When [TiF₂(H₂O)₄]²⁺(aq) (octahedral, S = 0) is calculated with B3LYP-D4/C-PCM with 12 explicit outer waters, the mean distance from titanium to the coordinated fluorine atoms is 1.793 Å, the mean titanium–oxygen distance for inner-sphere water ligands is 2.026 Å, the number of solute–H···OH₂ hydrogen bonds to the outer waters is 8 and the number of H-bonds accepted by the solute from the outer waters is 1.